Within PBEsol, the (100) facet of PtPdGeSi (space group Pmn2₁, orthorhombic) (film thickness 7.1 Å) is found to have a WF of 4.8 eV.